DFT results

Formula & Symmetry & Case & Method & Remark & Result \\
\hline
cleavage of the germanium–hydrogen bond by aqueous F⁻ in germanium modeled as a GeH(GeH3)2–H cluster & - & 4 further explicit waters, etchant at 1 mol/L, direct path with no adduct & r2SCAN-D4/SMD//B3LYP-D4 & this method missed its lab check; the change with temperature is unreliable; ωB97M-V's barriers for Ge and SiGe are far above those from measured etch rates & log10 k (Eyring, per bond, k in s⁻¹, 80 °C, 1 M etchant) -11.0 \\
indium monoarsenide (InAs) & F-43m, no. 216 & perfect dislocation with an angle of 60° between Burgers vector and line direction, Burgers vector 1/2⟨110⟩, line along ⟨110⟩, glide plane (111), core structure: glide set, with a 5/7 ring and a single period, dipole array with cores 21 Å apart & r2SCAN & not checked against measurements & min. ΔV_Voronoi/V_bulk, As core -6.7 %; most positive relative deviation of an atom's Voronoi cell volume from its bulk value at the As core 8.1 % \\
surface-bound MoO(NH2)Cl2 on (001)-oriented, Mo/N-terminated beta-phase Mo2N & - & - & rev-vdW-DF2 & this method missed its lab check & formation energy referenced to solid Mo and gas-phase HCl, NH3, H2O and H2 -5.83 eV \\
[Ru(C5H8NO4)(OH)(H2O)3]+ in water & - & octahedral, doublet, ligand bound by 1 amine N and 1 carboxyl O, protonated at carboxyl O; ligand, in any protonation state: L-glutamate & B3LYP-D4/C-PCM with no outer waters & - & max. harmonic vib. freq. 3803 cm^-1 \\
beta-gallium sesquioxide & - & point defect Ni_Ga, on the Ga site with 6 O neighbours at a mean 2.00 Å, net spin 1 μB at charge 0 and 2 μB at charge -1 & DD-r2SCAN + one-dimensional multiphonon theory with HSE06 coupling & the host also self-traps holes; from an extrapolated curve; other routes probably dominate; such values missed their lab check badly, and real capture can be far faster & direct NMP hole capture cross section, 300 K, charge state -1 3.1e-16 cm² \\
vinyltrimethylsilane adsorbed on bare Cu(111) & - & coverage 1.14 per nm², intact & vdW-DF2 & the same calculation in r2SCAN+rVV10 missed its lab check & adsorption energy E_ads (negative = exothermic) -0.43 eV \\
rutile TiO2 with 2 Al for Ti and 1 O vacancy in 16 formula units & - & lowest arrangement found, (100) film at -2% biaxial strain, space group Cm, the ideal rutile cell's axes & PBEsol & not checked against measurements; the rutile cell can't hold a distortion that may lower it; the cell is polar, so this may be a frozen ferroelectric's response; undoped rutile TiO2 comes out much too soft; includes local shifts around the defects & formal-charge ionic polarization 8.1 μC/cm2 \\
amorphous HfO2 with 6.7 OH per nm² & - & reaction O-[C8H11O2Si]* + Hf(NMe2)4 → O-Hf(NMe2)3* + [C8H11O2Si]NMe2* (Hf(NMe2)4 = tetrakis(dimethylamido)hafnium) at a full inhibitor layer of trimethoxy(phenyl)silane (bound by SiPh(OMe)3 + H* → SiC8H11O2* + CH4O; 2.5 per nm²), less one molecule per cell,, 1.19 nm² cell & ωB97M-V//r2SCAN+rVV10 & not checked against measurements; an unconfirmed saddle; one patch of a glass that a learned potential made; the reference layer relaxed to a lower form & transition-state level, with the zero of energy at the separated reactants 0.06 eV; activation barrier from the adsorbed state 1.17 eV \\
P21/c monoclinic ZrO2 with 3.12% Al and 3.12% Y cation-site substitution and 1.56% compensating O-site vacancies & - & stress-free, one quasi-random Zr30AlYO63 cell & LDA & not checked against measurements & pseudocubic short-axis length 5.095 Å; length of the middle pseudocubic axis 5.171 Å; longest pseudocubic lattice constant 5.231 Å \\
ion-pair production in the gas phase (e + Si(CF3)Cl → SiCl⁺ + CF3⁻ + e) & - & - & B2GP-PLYP-D3(BJ)//ωB97X-D3(BJ) & not checked against measurements & thermodynamic threshold (T = 0 K) 8.46 eV \\
6-layer MoS2 with AbA BcB AbA BcB AbA BcB stacking & - & sites lettered from the bottom, anions in capitals & r2SCAN+rVV10 & not checked against measurements & E_b per interface 22.17 meV/Å² \\
the gas-phase dissociative electron attachment e⁻ + NHF2 → NF2⁻ + H & - & - & B2GP-PLYP-D3(BJ)//ωB97X-D3(BJ) & not checked against measurements & thermodynamic threshold (T = 0 K) 1.96 eV \\
Ta_Si defect in the topmost plane of the Si-terminated (011) surface of IrSi & - & axes b < a < c & BEEF-vdW on rescaled rev-vdW-DF2 geometries & the same calculation in rev-vdW-DF2 missed its lab check on pure metals & ΔE_sub (Ta from Ta(s), Si to Si(s)) 1.43 eV \\
an adlayer of atomic B on Pt(111) & - & 1.29 nm² cell & RPBE//rev-vdW-DF2 & the surface itself rearranges; may be far too high, as forms that rebuild the surface were set aside & average formation energy per adsorbate with respect to BH3 and H2 gases, 7.0 adsorbates/nm² -1.50 eV; average formation energy per adsorbate with respect to BH3 and H2 gases, 9.3 adsorbates/nm² -1.42 eV; average formation energy per adsorbate with respect to BH3 and H2 gases, 14.8 adsorbates/nm² -1.09 eV; average formation energy per adsorbate with respect to BH3 and H2 gases, 21.8 adsorbates/nm² -0.87 eV; average formation energy per adsorbate with respect to BH3 and H2 gases, 23.3 adsorbates/nm² -0.78 eV \\
SiO2-on-Si(001) system compressed by 1.5% along both in-plane axes & - & O atom (bonded to 2 Si at 1.63 to 1.69 Å with an angle of 117°; 3.3 Å from the defect's centre; 0.5 Å into the Si from the interface) at a Si dangling bond (backed by three Si, a model of the Pb1 centre) (charge 0; spin moment 1 μB; 1.0 Å into the Si from the interface) in a stack & HSE06 & one small model of the interface & IAO-derived net atomic charge q(O) in the ground state -0.88 e \\
reaction Si3H8* → SiH3SiH2SiH2* + H* on Si-terminated ZrSi2(021) (axes c < a < b) & - & - & harmonic transition-state theory on rev-vdW-DF2 & this method missed its lab check on barriers & log10(k_rev/s⁻¹) at 300 °C, per site at unit coverages 0.1; log10 of the reaction probability per gas-surface collision at 300 °C -0.1 \\
Ta adatom on free-standing single-layer hexagonal BN with an SW defect & - & at its deepest site & r2SCAN+rVV10 & the atom heals the defect & height relative to the layer mid-plane (negative below) 2.29 Å; net atomic charge of Ta from Bader analysis 0.28 e; atomic moment of tantalum by Hirshfeld analysis 4.18 Bohr magnetons; spin moment of the whole cell (N↑ − N↓) 5 Bohr magnetons; minimum Ta–N distance 2.29 Å; minimum Ta–B distance 2.70 Å \\
amorphous InGaZnO4 with a low mass density of 5.24 g cm⁻³ & - & O atom (bonded to 1 In, 1 Ga and 1 Zn at 1.80 to 2.12 Å), defect-free, quenched sample 5 & r2SCAN with semicore states & such values missed their lab check; a learned potential made the glass & ¹⁷O NMR quadrupolar coupling parameter C_Q 5.56 MHz \\
Al0.25Ga0.75N/Si3N4 heterostructure formed on the polar surfaces of Al0.25Ga0.75N & - & N vacancy (charge -1; 2.3 Å into the amorphous Si3N4 from the interface at the N face (000-1) of Al0.25Ga0.75N; nearest its centre are H at 1.2 Å, N at 1.8 Å and Si at 2.0 Å) in a stack & PBEsol on HSE06 geometries & atoms' shifts narrowly missed their lab check; one small model of the interface; includes a wider rearrangement of the stack; a bond of the stack has broken & initial-state N 1s BE shift due to the defect for the atom with the higher of 2 distinct values 2.6 Å from its center 0.01 eV; initial-state N 1s core-level shift (CLS) in binding energy due to the defect for a single atom at 2.7 Å from its centre (lower in value of 2 inequivalent sites there) -1.00 eV; initial-state N 1s BE shift due to the defect for the atom with the higher of 2 distinct values 2.7 Å from its center 0.24 eV; defect-induced initial-state ΔE_B(N 1s) for one atom at a distance of 2.9 Å from the defect center -1.73 eV; defect-induced initial-state ΔE_B(Si 2p) for one atom at a distance of 3.6 Å from the defect center -0.70 eV; initial-state N 1s core-level shift (CLS) in binding energy due to the defect for a single atom at 3.6 Å from its centre (lower in value of 2 inequivalent sites there) -0.59 eV \\
gas-phase dissociative electron attachment e⁻ + Zn(SMe) → Zn + SMe⁻ & - & - & B2GP-PLYP-D3(BJ)//ωB97X-D3(BJ) & not checked against measurements & thermodynamic threshold (T = 0 K) -0.79 eV \\
the gas-phase ion-pair formation e⁻ + TiF4 → TiF3⁺ + F⁻ + e⁻ & - & - & B2GP-PLYP-D3(BJ)//ωB97X-D3(BJ) & not checked against measurements & thermodynamic threshold (T = 0 K) 11.71 eV \\
a free-standing (100) film of 6 cation layers cut from polar orthorhombic (Pca21) Hf0.5Zr0.5O2 & - & polar axis c, Hf and Zr in alternate planes, with 1 HF taken up on each face per 26 Å² cell & LDA on r2SCAN+rVV10 geometries & not checked against measurements; sensitive to the arrangement of H & vacuum level step across the film (positive-polarization side minus negative-polarization side) -0.19 eV \\
oxidative addition reaction Pt(CH3)2(CO)2 + H2 → PtH2(CH3)2(CO)2 in the gas phase & - & - & ωB97X-D3(BJ) & - & reaction entropy change ΔS at 298 K and a pressure of 1 bar -113.6 J/(mol K); ZPE contribution to the enthalpy of reaction 19.6 kJ mol⁻¹ \\
α-cristobalite SiO2(101) with 4.9 Q3 silanols (single Si-OH) per nm² & - & reaction O-H* + SiMe2(NMe2)2 → O-SiMe2(NMe2)* + HNMe2 (first ligand exchange), 1.63 nm² cell & ωB97M-V//r2SCAN+rVV10 with a CCSD(T) cluster correction & r2SCAN+rVV10 missed its lab check on barriers; a higher saddle may lie on the way; includes a rearrangement after desorption & overall energy barrier including desorption (largest rise from any state to a later one) 0.48 eV \\
the aqueous half-reaction [Ru(NH3)(H2O)5]⁴⁺ + e⁻ ⇌ [Ru(NH3)(H2O)5]³⁺ & - & - & r2SCAN-D4/SMD//B3LYP-D4 with no outer waters and a literature proton hydration energy & the same calculation in ωB97M-V/SMD missed its lab check; the method's mean absolute error on like measurements is 0.26 V & standard electrode potential vs SHE 2.39 V \\
pair of neutral Ar and I atoms in vacuum & - & lowest electronic state found, relative to the separate atoms & scalar-relativistic LDA & not checked against measurements & V(r = 1.2 Å) 83.99 eV; V(r = 1.3 Å) 57.33 eV; V(r = 1.4 Å) 39.27 eV; V(r = 1.5 Å) 27.20 eV; V(r = 1.6 Å) 19.11 eV; V(r = 1.8 Å) 9.567 eV \\
fluorine interstitial (F_i) in amorphous In-Zn oxide with In:Zn = 1:3 & - & Fermi level at the conduction band minimum, against ½F2 & DD-PBE0 & a learned potential made the glass; not checked against measurements & σ(E_f) over sites, q = -1 0.20 eV \\
bare (0001) face of alpha-phase Al2O3 & - & reaction Al* + CH3COOH(g) → Al(CH3COO)* + H* (on O) at a top Al atom (originally bonded to 3 O), 1.37 nm² cell & ωB97M-V//r2SCAN+rVV10 & not checked against measurements & reaction energy for uptake of the ligand -2.30 eV \\
SiH4(ads) → SiH3(ads) + H(ads) on Mo(110) at a Cl precoverage of 5.3 nm⁻² & - & 1.12 nm² cell & optB88-vdW//rev-vdW-DF2 & not checked against measurements; the layer rearranges into a higher form than its reference, and a lower one may exist; it may split as it lands & reaction energy at infinite separation of the adsorbed species -0.47 eV \\
Heusler Rh2CuSn & - & r2SCAN structure & r2SCAN + spin-orbit coupling + Boltzmann transport with a constant relaxation time & the same calculation in r2SCAN missed its lab check on Hall coefficients for a constant mean free path & ordinary R_H at 295 K (low-field limit, negative if electron-like) 3.15 ×10⁻¹⁰ m³/C \\
ion-pair production in the gas phase (e + SnCl(NH2) → SnCl⁺ + NH2⁻ + e) & - & - & CCSD(T)//ωB97X-D3(BJ) & not checked against measurements & thermodynamic threshold (T = 0 K) 9.72 eV \\
AlMe3 adsorbed on bare β-Si3N4(10-10) & - & coverage 0.76 per nm², reacted: split into AlCH3 (on N) and 2 × CH3 (on Si), 2 Al-C bonds opened & r2SCAN+rVV10 & not checked against measurements; counts from the monomer, though the vapour can be largely dimers & reactive adsorption energy from the gas (negative if exothermic) -8.30 eV \\